Simulation summary

At the MACE-MPA-0 (machine-learned potential) level, a Zn substitutional on Au (Zn_{Au}) in Ti-Pt-Au compound Ti6PtAu (space group Pm-3, No. 200) (1 in 4) shows a substitutional energy of 1.1 eV.
At the optB88-vdW level, the (10-10) surface plane of yttrium manganese aluminum germanide (Y3MnAl3Ge2) (space group P-62m, No. 189) (17.9 Å film) (remark: not the ground state) shows a WF of 2.9 eV.
At the BEEF-vdW level, Al substituting for Ge in CoNiGe4 (space group Fmmm) (1 in 16) shows a density of electronic states g(E) within roughly 0.4 eV on either side of the Fermi level of 0.393 states/eV per atom.
At the PBEsol level, the (100) surface of MgSc2Sn2 (space group P4/mbm) (11.1 Å film) shows a specific surface energy of 1.2 J/m^2.
According to PBEsol, a S substitutional on N (S_{N}) in CNSe2Y4 (space group P2/m, No. 10) (1 in 4) has a density of electronic states g(E) within roughly 0.4 eV on either side of the Fermi level of 0.267 states/eV per atom.
At the HSE06 level, a Ca substitutional on Lu (Ca_{Lu}) in lutetium manganese selenide (Lu2MnSe4) (space group I41/amd, No. 141) (1 in 8) shows a calculated widest band gap in the vicinity of the Fermi level of 1.469 eV, a calculated highest occupied to lowest unoccupied eigenvalue gap of 0.000 eV, a total spin moment per cell of 19 μ_B and a largest single-site spin moment (m_max) of 4.440 μ_B.
At the HSE06 level, the (10-10) surface plane of Sr-Mg-Au-Ga compound SrMgAu2Ga2 (space group P-3m1, No. 164) (3.9 Å film) shows a WF of 3.7 eV.
At the MACE-MPA-0+D3(BJ) (machine-learned potential) level, GeO2 (germanium dioxide) (space group Cc, No. 9) shows a formation energy of -1.8 eV atom⁻¹. In experiments on GeO2 (hexagonal, P3121), the formation enthalpy is -551 kJ/mol (298 K).
At the vdW-DF3-opt1 level, a neutral Ag vacancy defect (Vac_{Ag}) in Y-Ag-Al compound YAg4Al8 (space group C2/m, No. 12) (26-atom cell) shows a density of electronic states g(E) within roughly 0.4 eV on either side of the Fermi level of 0.321 states/eV per atom.
At the PBEsol level, the (110) surface of Sc4OsCl4 (space group C2/c) (15.9 Å film) shows a specific surface energy of 0.2 J/m^2.
At the LDA level, Zr substituting for Ta in TaSiC2 (space group P-4m2) (1 in 8) (remark: doubtful: it includes the strain energy of another functional's geometry) shows a substitutional energy of -0.5 eV.
According to r²SCAN+rVV10, a Pb substitutional on Sn (Pb_{Sn}) in D019 SnTi3 (space group P63/mmc, No. 194) (16.7% Pb) has a density of electronic states g(E) within roughly 0.4 eV on either side of the Fermi level of 1.109 states/eV per atom.